DFT results

Calculations on a neutral Mo-on-Nb antisite in NbWMo6 intermetallic in P4/mmm, tetragonal (32-atom cell, from the pure elements) with HSE06 (remark: doubtful: it includes the strain energy of another functional's geometry) yield an E_form of 0.49 eV.

Calculations on a neutral Te-on-Se antisite (next to 3 Hf) in HfZrSe2Te2 in P-3m1 (48-atom cell, from the pure elements) with PET-OMat-S (machine-learned potential) (remark: doubtful: it includes the strain energy of another functional's geometry) yield an E_form of 0.83 eV.

Calculations on the (001) surface of magnesium zirconium antimonide MgZrSb in I4/mmm, tetragonal (14.7 Å film) with HSE06 yield a work function Φ of 3.50 eV.

Calculations on a neutral Cu vacancy defect (site 1 of 4) in copper aluminum germanide Cu9Al2Ge in P4/mmm, tetragonal (48-atom cell, from the pure elements) with r2SCAN yield an E_form of 0.51 eV.

With r2SCAN+D3(BJ), we obtain for a Ga-on-Mg substitution in geikielite (MgO3Ti) in R-3, rhombohedral (1 in 8) (remark: doubtful: it includes the strain energy of another functional's geometry) a substitutional energy of 3.59 eV.

With optPBE-vdW, we obtain for a thin film exposing the (100) face of MoFePtNi intermetallic (about 7 Å thick, with Ru for the outermost Fe) (remark: doubtful) a work function Φ of 5.00 eV.

Calculations on an Al-on-Sn substitution in In6Sn intermetallic in R-3, rhombohedral (1 in 5) with r2SCAN (remark: doubtful: it includes the strain energy of another functional's geometry) yield a substitutional energy of 0.30 eV.

Calculations on TaRu2 intermetallic in I4_1/amd, tetragonal with BEEF-vdW yield a theoretical band gap of 0.00 eV.

With MS1, we obtain for a Rh-on-Ni substitution in L12 FeNi3 in Pm-3m, cubic (1 in 24) an electronic density of states near the Fermi level (within about 0.4 eV) of 0.613 states/eV per atom, a spin polarization near EF of -56.97 % and a largest on-site spin moment of 3.111 μB.

Calculations on BrCaO in C2/m, monoclinic with rVV10 (remark: without LO-TO splitting) yield an ω_max(Γ) of 798 1/cm.

Calculations on an isolated sheet of BrISc in P2_1/m, monoclinic (2 layers) with mBEEF yield a work function Φ of 3.39 eV.

With LAK, we obtain for a neutral Mg vacancy defect (site 5 of 5) in CaMg14Hf intermetallic in P4/mmm, tetragonal (32-atom cell, from the pure elements) (remark: doubtful: it includes the strain energy of another functional's geometry) an E_form of 1.12 eV.